Formula & Symmetry & System & Functional & Remark & ²⁷Al isotropic hyperfine coupling constant [MHz] & ²⁷Al anisotropic hyperfine constant b (A∥ = a + 2b) [MHz] \\
\hline
wurtzite AlN & P6$_3$mc & substitutional Hf on the Al site neighboring substitutional Ge on the Al site, charge +1, spin 1/2, about C1 symmetry, nucleus: Al with 4 N at 1.88 to 1.89 Å, 3.16 Å from the atom with the most spin & DD-PBE0 on HSE06 geometries & this charge is never the stable one; the isotropic part lacks core polarization & 28.8 & 1.96 \\
corundum (Al$_2$O$_3$) & - & substitutional Zr on the Al site neighboring substitutional F on the O site, charge +1, spin 1/2, about C1 symmetry, nucleus: Al with 6 O at 1.84 to 2.00 Å, 3.56 Å from the atom with the most spin & DD-PBE0 on HSE06 geometries & the isotropic part lacks core polarization & 17.9 & 1.17 \\